We ran r2SCAN+D3(BJ) on Al3 As4 Ga1 Mg4 O4 [P1] (remark: doubtful: it includes the strain energy of another functional's geometry) and found that its energy of mixing from MgGaAsO and MgAlAsO in the Pca21 structure is 0.634 meV/atom.
When Al1 As4 Ga3 Mg4 O4 [P1] is calculated with r2SCAN+D3(BJ) (remark: doubtful: it includes the strain energy of another functional's geometry), the energy of mixing from MgGaAsO and MgAlAsO in the Pca21 structure is 0.602 meV/atom.